First-principles data

RbAg5S3 (space group P4/nbm)
functional: r2SCAN+rVV10
enthalpy of formation: -0.4 eV/atom

Ta2Ni3 (space group I4/mmm)
functional: r²SCAN
enthalpy of formation: -0.2 eV/atom

chalcopyrite BeSiAs2 (space group I-42d)
functional: HSE06
enthalpy of formation: -0.3 eV/atom

MgVO3 (space group R-3)
functional: r2SCAN+rVV10
enthalpy of formation: -2.8 eV/atom